DFT results

At the PET-OMat-S (machine-learned potential) level, a neutral P-on-Sb antisite (next to 2 Al and 2 In) in In3AlP2Sb2 (space group Amm2) (32-atom cell, from the pure elements) shows a defect formation energy of -0.2 eV.
According to PET-OMat-S (machine-learned potential), TiRuPtAl (space group P4mm) has a lowest optical phonon at the zone centre (negative if imaginary) of 122.0 cm⁻¹.
According to hybrid DFT (HSE06), In incorporated on the Sn sublattice in SrSnF6 (space group Fm-3m) (1/4 substitution) has a computed widest gap near the Fermi level of 7.263 eV, a computed gap between filled and empty levels of 0.000 eV, a net spin moment of the cell of 1 μB and a largest spin moment on one atom of 0.163 μB.
According to DSH, K2SeSO8 (space group P1) has a computed band gap of 9.0 eV.